Computed values

We ran r2SCAN+SOC on TaP (I41md, #109) ((001)-plane biaxial strain: +0.8%) and found that its energy relative to the unstrained structure is 2.567 meV/atom and its mean in-plane normal stress in the tension-positive convention is 3.234 GPa.

We ran DFT-HSE06 on ordered Mg0.5Zn0.5BeS2 (P-42m, #111) and found that its lowest optical-branch frequency at the BZ center (negative for an imaginary mode) is 118.6 cm⁻¹.

We ran AM05 on RuW2N3 (Cm, #8) and found that its electronic density of states near the Fermi level (within about 0.2 eV) is 0.302 states/eV per atom.

When WCu5 (R32) is calculated with MACE-MPA-0 (machine-learned potential), the bulk elastic modulus is 184 GPa.

When NaTlIn2Cl4 (P2/m, #10) is calculated with DFT-PBEsol, the Debye temperature ΘD from the average sound velocity is 143.2 K.

When Ga2AlBi3 (Pmm2, #25) (fixed Ga2AlSb3 cell) is calculated with DFT-r2SCAN, the mean distance to the closest neighbouring atom is 2.660 Å and the average nearest-neighbor distance at the 4-coordinate Bi site is 2.662 Å.

When MgAg2SnS4 (P-42m, #111) ((001)-plane biaxial strain: -1%) is calculated with DFT-HSE06, the calculated bandgap energy is 1.68 eV.

We ran DFT-r2SCAN on SiSn3O8 (C2/m) and found that its Debye temperature ΘD from the average sound velocity is 632.9 K.

When In2YSi2 (I4/mmm, #139) is calculated with TPSS (remark: doubtful: it includes the strain energy of another functional's geometry), the formation enthalpy is -0.07 eV atom⁻¹.

When NaCdP (F-43m, #216) is calculated with DFT-PBEsol, the average volume per atom is 21.2 Å^3/atom.

We ran PET-OMat-S (machine-learned potential) on CuBSe2 (C2/m, #12) and found that its bulk elastic modulus is 30 GPa.

When CdZn5Se2Te4 (P3m1, #156) is calculated with Stillinger-Weber (force field), the Hill-averaged shear modulus GH is 25.54 GPa, the Young's modulus (Voigt–Reuss–Hill average) is 67.06 GPa, the single-crystal elastic constant C11 is 94.09 GPa, the single-crystal elastic constant C12 is 43.91 GPa, the single-crystal elastic constant C13 is 40.07 GPa and the single-crystal elastic constant C33 is 100.9 GPa.

When ordered Mg0.25Cd0.5Zn0.25S (R3m, #160) is calculated with GAM, the Debye temperature ΘD from the average sound velocity is 271.0 K.

We ran DFT-r2SCAN on Sb2Al3As5 (I-4m2) (at 3 GPa) and found that its lattice parameter a is 3.939 Å, its lattice parameter c is 32.22 Å, its mass per unit volume is 4.646 g/cc, its mean distance to the closest neighbouring atom is 2.513 Å and its average nearest-neighbor distance at the 4-coordinate As site is 2.551 Å.

We ran DFT-HSE06 on CsAcSeTe (R3m) (-0.8% uniaxial strain along [0001]) and found that its strain averaged over the two transverse directions is 0.201 %.

We ran Stillinger-Weber (force field) on ordered Cd0.6Zn0.4Se0.2Te0.8 (I-4m2, #119) and found that its single-crystal elastic constant C44 is 27.18 GPa, its Poisson's ratio (Voigt–Reuss–Hill average) is 0.306, its longitudinal wave velocity of the polycrystalline aggregate is 3.739 km s⁻¹, its polycrystalline shear wave velocity is 1.976 km s⁻¹ and its Debye temperature ΘD from the average sound velocity is 210.7 K.